Calculated properties

At the HSE06 + Boltzmann transport with a constant mean free path level, BaPdSb2 (Cmcm) (geometry optimized at the r²SCAN level, axis convention a < c < b) (remark: the same calculation in r2SCAN missed its lab check; without dispersion, so weakly bound layers or chains may lie too far apart; so anisotropic that a polycrystal's value can lie far from the mean) shows a n_H(295 K) from the magnitude of the mean Hall coefficient of 0.784 ×10²² cm⁻³ and a μ_H(295 K) per nm of mean free path of 2.67 cm²/(V s).

At the B2GP-PLYP-D3(BJ)//ωB97X-D3(BJ) level, the gas-phase dissociative electron attachment e⁻ + Si(GeH3)(OMe)3 → Si(OMe)3 + GeH3⁻ (remark: not checked against measurements) shows a minimum energy thermochemically required for the reaction at 0 K of 1.81 eV.